Calculated properties

InP (space group F-43m), under a constant hydrostatic pressure of 8 GPa, in tension along [111], other stresses relaxed, stress and strain counted from the hydrostatic state / PBEsol / true stress at 30% tensile strain: 19.7 GPa
hexagonal MoS2 (space group #194), 2H, uniaxial tensile stress along [2-1-10] / r²SCAN+rVV10 (remark: the structure may change to another form before the highest stress) / true stress at 15.3% tensile strain: 17.3 GPa / true stress at 15.6% tensile strain: 17.4 GPa / true stress at 15.9% tensile strain: 17.5 GPa / true stress at 16.2% tensile strain: 17.6 GPa / true stress at 16.9% tensile strain: 17.7 GPa / true stress at 17.5% tensile strain: 17.6 GPa
AlN (space group #186), ordered alloy with S substituting for 1 of 8 N atoms, hexagonal wurtzite, P3m1-symmetric Al8N7S cell with no net charge, stretched along [0001], free of lateral and shear stress / r²SCAN (remark: run without spin, though a magnetic state lies lower at the highest stress) / true stress at 12.5% tensile strain: 30.8 GPa / true stress at 13.1% tensile strain: 29.8 GPa / true stress at 15% tensile strain: 22.3 GPa
cubic Cu (space group #225), constant hydrostatic P = 8 GPa, tension ∥ [100], other σ_ij relaxed, σ and ε referenced to the state under P alone / r²SCAN / true stress at 1% tensile strain: 1.00 GPa / true stress at 2.5% tensile strain: 2.65 GPa / true stress at 5% tensile strain: 5.73 GPa / true stress at 7.5% tensile strain: 9.00 GPa
Ta (space group Im-3m), in uniaxial strain normal to (100), lateral lattice held / RPBE (remark: the structure may change to another form before the highest stress; past the first instability in r2SCAN) / true stress at 33% tensile strain: 30.6 GPa / true stress at 36% tensile strain: 30.7 GPa / true stress at 39% tensile strain: 31.1 GPa / true stress at 42% tensile strain: 31.5 GPa / true stress at 45% tensile strain: 31.9 GPa / true stress at 48% tensile strain: 32.2 GPa
tetragonal WSi2 (space group #139), C11b phase, under uniaxial tensile stress along [110] / PBEsol (remark: past the first instability in r2SCAN) / true stress at 27.5% tensile strain: 43.0 GPa / true stress at 30% tensile strain: 41.8 GPa
cubic CoSi2 (space group #225), fluorite phase, relaxed tensile test along [100], constant confining pressure of 8 GPa, σ and ε referenced to the hydrostatically compressed crystal / r²SCAN (remark: run without spin, though a magnetic state lies lower at the highest stress; past the first instability in r2SCAN) / true stress at 30% tensile strain: 34.8 GPa / true stress at 32.5% tensile strain: 37.6 GPa / true stress at 35% tensile strain: 40.1 GPa / true stress at 37.5% tensile strain: 42.3 GPa / true stress at 40% tensile strain: 44.2 GPa / true stress at 42.5% tensile strain: 45.9 GPa
GaAs (space group #216), ordered alloy with Y substituting for 1 of 8 Ga atoms, neutral Ga7YAs8 supercell, space group F-43m, uniaxial tension along [111], all other stress components relaxed / PBEsol / true stress at 1% tensile strain: 0.79 GPa / true stress at 2.5% tensile strain: 2.01 GPa / true stress at 5% tensile strain: 4.02 GPa / true stress at 7.5% tensile strain: 5.87 GPa / true stress at 10% tensile strain: 7.37 GPa / true stress at 12.5% tensile strain: 8.22 GPa
MoSi2 (space group I4/mmm), C11b structure, under a constant hydrostatic pressure of 8 GPa, in tension along [001], other stresses relaxed, stress and strain counted from the hydrostatic state / RPBE / true stress at 1% tensile strain: 4.88 GPa / true stress at 2.5% tensile strain: 11.5 GPa / true stress at 5% tensile strain: 20.5 GPa / true stress at 7.5% tensile strain: 27.3 GPa / true stress at 10% tensile strain: 32.3 GPa
hexagonal Ru (space group #194), stretched along [0001], otherwise unconstrained / RPBE (remark: past the first instability in r2SCAN) / true stress at 22.5% tensile strain: 45.4 GPa
Ir (space group Fm-3m), under a constant hydrostatic tension of 2 GPa, in tension along [100], other stresses relaxed, stress and strain counted from the hydrostatic state / r²SCAN / true stress at 1% tensile strain: 4.79 GPa / true stress at 2.5% tensile strain: 11.8 GPa / true stress at 5% tensile strain: 22.4 GPa / true stress at 7.5% tensile strain: 31.2 GPa / true stress at 10% tensile strain: 38.5 GPa
cubic TiN (space group #225), constant hydrostatic P = 8 GPa, tension ∥ [111], other σ_ij relaxed, σ and ε referenced to the state under P alone / r²SCAN (remark: past the first instability in r2SCAN) / true stress at 20% tensile strain: 82.0 GPa / true stress at 22.5% tensile strain: 89.7 GPa / true stress at 25% tensile strain: 96.6 GPa / true stress at 27.5% tensile strain: 102.9 GPa / true stress at 30% tensile strain: 108.5 GPa / true stress at 32.5% tensile strain: 113.3 GPa
SrTiO3 (space group Pm-3m), cubic perovskite structure, in tension along [111], other stresses relaxed / PBEsol (remark: in r2SCAN the structure is unstable, or nearly so, even before it's strained) / true stress at 30% tensile strain: 51.9 GPa / true stress at 32.5% tensile strain: 53.7 GPa / true stress at 35% tensile strain: 55.3 GPa / true stress at 37.5% tensile strain: 56.5 GPa / true stress at 40% tensile strain: 57.3 GPa / true stress at 42.5% tensile strain: 57.7 GPa
cubic C (space group #227), stretched along [210], otherwise unconstrained / PBEsol (remark: past the first instability in r2SCAN) / true stress at 20% tensile strain: 126.7 GPa / true stress at 22.5% tensile strain: 129.7 GPa / true stress at 25% tensile strain: 130.1 GPa / true stress at 27.5% tensile strain: 128.0 GPa / true stress at 30% tensile strain: 123.6 GPa
Mo (space group Im-3m), in tension along [111], other stresses relaxed / r²SCAN (remark: past the first instability in r2SCAN) / true stress at 22.5% tensile strain: 31.8 GPa / true stress at 25% tensile strain: 32.2 GPa / true stress at 27.5% tensile strain: 31.4 GPa
Si (space group Fd-3m), ordered alloy with Pb on 1 of 16 Si sites, neutral Si15Pb cell of symmetry F-43m, in tension along [111], other stresses relaxed / PBEsol / true stress at 1% tensile strain: 1.56 GPa / true stress at 2.5% tensile strain: 3.82 GPa / true stress at 5% tensile strain: 7.39 GPa / true stress at 7.5% tensile strain: 10.6 GPa / true stress at 10% tensile strain: 13.4 GPa / true stress at 12.5% tensile strain: 15.4 GPa